DFT results

We ran r²SCAN on interstitial carbon neighboring magnesium replacing silicon in 4H-silicon carbide (Si(k) site, total magnetization 0 μ_B (q = 0) and 1 μ_B (q = -1)) (remark: such barriers missed their lab check, and real ones can be far lower) and found that its E_b,p (classical, CC diagram, q = -1 before capture) is 1.00 eV and its hole capture barrier from Marcus theory (initial charge state -1) is 0.27 eV.